Simulation summary

Within PBEsol with the coupling to phonons, Sr2Cu2Ga in P-3m1 is found to have an electronic heat capacity coefficient γel of 8.77 mJ/(mol K²).

the Er-Tl compound Er7Tl in Fm-3m, cubic was studied in r2SCAN (remark: 4f moments left out), where its net magnetization equals 0.00 Bohr magnetons per atom.

Within r2SCAN, potassium actinium oxide (KAcO2) in I41/amd, tetragonal is found to have an optical permittivity ε_opt of 3.50, a lowest optic-mode frequency ω_opt,min of 34 cm^-1, a maximum zone-center phonon frequency with LO-TO splitting of 462 cm^-1 and a ν(K) for oscillation in unison with its own images of 166 cm^-1.

BaSi(BO3)2 in R-3 was studied in HSE06, of the electrons alone, at long wavelengths, where its birefringence magnitude equals 0.064 and its optical refractive index equals 1.706.